the reaction Ir(C2H4)2(Cp)* → Ir(C2H4)(Cp)* + C2H4* on Ir(111) was studied in r²SCAN+rVV10//rev-vdW-DF2 (remark: the same calculation in rev-vdW-DF2 missed its lab check; only an estimate, as no saddle converged), where its activation barrier from the adsorbed reactant equals 1.30 eV and its energy of the transition state relative to the gas-phase reactant equals -0.09 eV.
the reaction CH2C(C)CH* → CH2CCH* + C* on Ru(10-11) was studied in rev-vdW-DF2 (remark: this method missed its lab check), where its activation barrier from the adsorbed reactant equals 1.17 eV.